Calculated properties

Calculations on monoclinic SrCa$_{7}$Mn$_{7}$TiO$_{22}$ (space group Cm) with r2SCAN+U yield a free-carrier plasma frequency of 1.55 eV, a Fermi velocity v$_{F}$ (rms) of 4.33 ×10⁵ m/s, a ρ$_{0λ}$ product of 93.3 ×10⁻¹⁶ Ω m², a min. plasma freq. of 0.78 eV, a plasma frequency along the direction where it is highest of 2.43 eV and a ρλ along the most favorable axis of 41.1 ×10⁻¹⁶ Ω m².

Calculations on NpCoC2 (space group Amm2) with DFT (r2SCAN) yield a theoretical band gap of 0.00 eV.

Calculations on monoclinic Hf$_{2}$Ti$_{4}$C$_{3}$P$_{3}$ (space group C2/c) with DFT (r2SCAN) yield a bulk resistivity times mean free path along the axis where the product is largest of 34.8 ×10⁻¹⁶ Ω m².

Calculations on orthorhombic Ca$_{6}$In$_{5}$Ge (space group Cmmm) with DFT (r2SCAN) yield a 5s-projected electron count per In site in the occupied bands of 1.6, a barycentre of the filled part of the In 5s band referenced to the Fermi energy of -5.32 eV, a 5p-projected electron count per In site in the occupied bands of 2.7, a barycentre of the filled part of the In 5p band referenced to the Fermi energy of -1.66 eV, a 4s-projected electron count per Ge site in the occupied bands of 1.7 and a barycentre of the filled part of the Ge 4s band referenced to the Fermi energy of -8.00 eV.

With DFT (r2SCAN), we obtain for rhombohedral Hf$_{3}$Co$_{4}$Zn (space group R$\bar{3}$m) an elastic constant C$_{11}$ of 272 GPa, an elastic constant C$_{12}$ of 106 GPa, an elastic constant C$_{13}$ of 100 GPa, an elastic constant C$_{33}$ of 277 GPa, an elastic constant C$_{44}$ of 71.7 GPa and an elastic constant C$_{14}$ of -3.8 GPa.

With DFT (r2SCAN), we obtain for triclinic Na$_{3}$SrB$_{5}$O$_{10}$ (space group P$\bar{1}$) an energy spacing of the two uppermost valence bands of 0.01 eV.

Calculations on ZnSb (space group P-1) with r2SCAN+rVV10 yield an orbital-resolved DOS at E$_{F}$ for Zn 3d (eV⁻¹ per Zn atom) of 0.002, an orbital-resolved DOS at E$_{F}$ for Sb 5s (eV⁻¹ per Sb atom) of 0.013 and an orbital-resolved DOS at E$_{F}$ for Sb 5p (eV⁻¹ per Sb atom) of 0.11.

With DFT (r2SCAN), we obtain for monoclinic Ca$_{3}$Ce$_{2}$TiP$_{6}$ (space group C2/m) an average QTAIM charge of Ca of 1.44 e, an average QTAIM charge of Ce of 1.70 e, an average QTAIM charge of Ti of 1.68 e and an average QTAIM charge of P of -1.56 e.

Calculations on MgIrGa5 (space group P4/mmm) with DFT (r2SCAN) yield a cell volume per atom of 16.9 Å³ per atom.

With DFT (r2SCAN), we obtain for TlSr2Al2F11 (space group I4/mmm) an E$_{hull}$ of 9 meV/atom, an atomisation energy per atom of 5.19 eV/atom, a ρ of 4.65 g/cm³ and a formation energy E$_{f}$ calculated with spin–orbit coupling (SOC) of -3.771 eV/atom.

Calculations on triclinic Cs$_{2}$Sb$_{2}$O$_{5}$ (space group P1) with r2SCAN shifted to the HSE06 gap yield a n (λ = 589 nm, E nearly ⊥ ab) of 1.78, a 589 nm refractive index along an indicatrix axis inclined at 28° to b of 1.80 and a RI at 589 nm (vibration direction 5° from a) of 1.86.

With DFT (r2SCAN), we obtain for tetragonal Ca$_{2}$Pt$_{3}$GeSi$_{4}$ (space group P$\bar{4}$m2) a ρ of 7.98 g/cm³.